DFT results

We ran LDA on K2NiF4-type dicalcium germanate and found that its calculated E_gap is 3.25 eV.
We ran r2SCAN on Mn2CaO3 (space group Immm) and found that its hole eff. mass (directional harmonic avg.) is 1.129 m_0 and its max. atomic spin moment ms is 4.528 μ_B.
We ran r2SCAN on Cd2Be3Te5 (space group I-4m2) and found that its volume per atom is 27.3 Å³/atom.
When KRhF6 (space group R-3) (-2% biaxial strain in the (10-10) plane) is calculated with PBEsol, the volume per atom is 14.1 Å³/atom.
When Sn7Au2Ca (space group I4/mmm) is calculated with BLYP, the formation enthalpy is -0.09 eV atom⁻¹.
When Cd5Mg2STe6 (space group Cm) (uniaxially strained by -1% along [010]) is calculated with PBEsol, the calculated E_gap is 0.85 eV.
When Al4Pt2W2Nb (space group C222) is calculated with HSE06 (remark: without LO-TO splitting), the maximum zone-center phonon frequency (no LO-TO splitting) is 385 1/cm.
We ran LDA (VWN) on NiAu5As (space group P4/mmm) and found that its electronic density of states near the Fermi level (within about 0.2 eV) is 0.582 states/eV per atom.
When fluorite-type platinum dialuminide is calculated with LDA, the electronic density of states near the Fermi level (within about 0.2 eV) is 0.391 states/eV per atom, the average Fermi velocity is 9.970 10⁵ m/s, the Hill shear modulus is 42.93 GPa, the VRH-averaged elastic modulus E is 117.2 GPa, the single-crystal elastic constant C11 is 193.3 GPa and the single-crystal elastic constant C12 is 121.0 GPa.
We ran r2SCAN on RuOsZr8 (space group P-1) (uniaxially strained by -0.8% along [001]) and found that its maximum distance from Os to its first-shell neighbors is 2.827 angstrom and its mean ε_trans is 0.232 %.
We ran HSE06 on Pb3Hg2SSe4 (space group R3m) and found that its volume per atom is 34.2 Å³/atom.
We ran SevenNet-0 (machine-learned potential) on CoSmSi (space group P4/nmm) (at a pressure of 3 GPa) and found that its volume per atom is 17.5 Å³/atom.
When InB2NSb2 (space group P3m1) (in the unit cell of GaB2NSb2) is calculated with r2SCAN, the bulk elastic modulus is 144 GPa.
When TcPt3O6 (space group Cmmm) (+1.5% biaxial strain in the (010) plane) is calculated with r2SCAN, the volume per atom is 11.5 Å³/atom.
We ran r²SCANh on C4H20Cl6Ir2O6 (space group P-1) (-0.8% biaxial strain in the (001) plane) and found that its calculated smallest direct gap is 3.432 eV.
When Cd2Mn2SSe3 (space group P1) is calculated with PET-OMat-S+D3(BJ) (machine-learned potential), the formation enthalpy is -0.52 eV atom⁻¹.
We ran r2SCAN on NiCoLaAs2 (space group P4/nmm) and found that its formation enthalpy is -0.87 eV atom⁻¹.
We ran HSE06 on AgKO2 (space group Cmcm) and found that its calculated smallest direct gap is 3.042 eV.
When Nb4Co3Ni3Cu2 (space group Pm) (on the lattice of Nb4Co3Ni3Al2) is calculated with PBEsol, the electronic density of states near the Fermi level (within about 0.4 eV) is 1.254 states/eV per atom.
When SnAlAg4Sb2 (space group P-4m2) is calculated with PET-MAD-S 1.6 (machine-learned potential), the lowest zone-center optical phonon frequency (negative if imaginary) is 17.44 1/cm.
We ran SevenNet-l3i5 (machine-learned potential) on Zn4FeZr5 (space group P4/mmm) (remark: doubtful: it relaxed to a cell whose proportions differ from the given one's by over 8%; without LO-TO splitting) and found that its maximum zone-center phonon frequency (no LO-TO splitting) is 206 1/cm.
We ran mBEEF on Ac2HfN2S2 (space group I4/mmm) and found that its volume per atom is 19.9 Å³/atom.
When CdLaCsTe3 (space group Cmcm) (uniaxially strained by +1.5% along [100]) is calculated with HSE06, the calculated E_gap is 2.51 eV.
When Hf5Al (space group P-62m) (on the lattice of Ti5Al) is calculated with PBEsol, the electronic density of states near the Fermi level (within about 0.2 eV) is 0.565 states/eV per atom.
We ran HSE06+D3 on Bi4SeSTe4 (space group C2/m) (C2/m order with 67% unlike pairs) and found that its volume per atom is 32.5 Å³/atom.
When V6MnCo (space group Cmmm) is calculated with r2SCAN, the calculated E_gap is 0.00 eV.
When TiSi4C5 (space group R3m) (-1% uniaxial strain along [1-100]) is calculated with GFN1-xTB (tight binding), the volume per atom is 11.2 Å³/atom.
We ran r2SCAN on GaAlIn2S4 (space group C2) (at a pressure of 6 GPa) (remark: doubtful: the cell's symmetry or starting geometry may have kept it from a lower structure) and found that its volume per atom is 20.5 Å³/atom.
We ran PBEsol on CdPb4Se5 (space group I4/mmm) (remark: doubtful: the gap is so narrow that the bands may be inverted) and found that its hole eff. mass (directional harmonic avg.) is 0.218 m_0.
When SnIn4C2S (space group P-6m2) is calculated with PBEsol, the electronic density of states near the Fermi level (within about 0.2 eV) is 0.223 states/eV per atom.
When BiAuPbSe3 (space group P2_1/m) is calculated with PET-OMat-S (machine-learned potential) (remark: without LO-TO splitting), the maximum zone-center phonon frequency (no LO-TO splitting) is 197 1/cm.
When Al5GaInP7 (space group R3m) (biaxially strained by +2% in the (0001) plane) is calculated with HSE06, the volume per atom is 21.8 Å³/atom.